crystal, symmetry, theory, result
CeMo2Si2C, P4/mmm, r2SCAN, real dielectric function ε_1(633 nm) 2.7; imaginary part of the dielectric function at 633 nm 22
K7O2Br3, I4/mmm, r²SCAN+rVV10, K–O nearest-neighbor distance 2.52 Å; K–Br nearest-neighbor distance 3.30 Å
RhF4, Fdd2, r2SCAN, net spin moment 0.20 μ_B/atom
NaHf2Te4, P2/m, r²SCAN+rVV10, Hf–Te nearest-neighbor distance 2.88 Å; Na–Te nearest-neighbor distance 3.13 Å